When Sb incorporated on the S sublattice in iron(II) sulfide (space group P4/nmm) (doped with 25% antimony) is calculated with rev-vdW-DF2, the density of electronic states g(E) within roughly 0.4 eV on either side of the Fermi level is 0.848 states/eV per atom.

We ran SCAN on Sn incorporated on the Ta sublattice in TaVO₅ (space group Pnma) (1 out of 4) and found that its largest atomic spin magnetic moment is 0.235 Bohr magnetons.

We ran SevenNet-0 (machine-learned potential) on Na₂Zn₃Te₄ (space group P-43m) and found that its B0 is 38 GPa.

We ran PBEsol on CrWMoO₉ (space group P2/m) and found that its formation enthalpy is -1.8 eV/atom.

We ran PBE on a neutral Li interstitial defect in Sc₃InN₄ (space group Pmmm) (calculated in a cell of 32 atoms) (remark: doubtful) and found that its cell spin magnetic moment is 0.132 Bohr magnetons and its largest atomic spin magnetic moment is 0.010 Bohr magnetons.

When t-hafnium oxide (at a (001) biaxial strain of +3%) is calculated with PBEsol, the unit cell dimension a is 3.659 Å and the c is 5.078 Å.

When FeScInS4 (space group Imma) is calculated with PBEsol, the net magnetic moment μ is 0.6 Bohr magnetons per atom.

We ran PBE on the (010) ScAl₃N₄ surface (space group Cm) (8.1 Å slab) and found that its EA is 2.5 eV.

We ran HSE06 on a sheet of BN and found that its EA is 0.9 eV.

When Hg incorporated on the Al sublattice (site 3 of 4) in GaAl₂N₃ (space group P3m1) (1 out of 16) is calculated with PBE (remark: doubtful: it includes the strain energy of another functional's geometry), the ΔE_sub is 7.2 eV.

We ran PBE on a neutral S vacancy (site 4 of 5) in Hg₂Zn₃S₅ (space group Cm) (supercell size: 30 atoms, reference: pure elements) (remark: doubtful: it includes the strain energy of another functional's geometry) and found that its ΔEf is 1.6 eV.

We ran LDA on WMoGeSi₃ (space group Cm) (remark: doubtful: it includes the strain energy of another functional's geometry) and found that its formation enthalpy is -0.4 eV/atom.